ZnIn2SnN4 [I-42m] was studied in r2SCAN meta-GGA, where its shear modulus equals 61 GPa and its Young's modulus equals 159 GPa.